DFT results

Crystal & Case & Theory & Remark & (+2/+1) charge transition level above the a-InGaZn4O7 VBM [eV] \\
\hline
near-interfacial Ga_i defect in an a-Al2O3/a-InGaZn4O7 stack & 4.7 Å into the amorphous Al2O3 from interface 1, bonded to 5 O at charge +3, bonded to 1 Al + 2 O at charge +1 & TASK & one site in one model; a metastable level in HSE06; not converged with the cell's size; the same calculation in HSE06 missed its lab check & 1.49 \\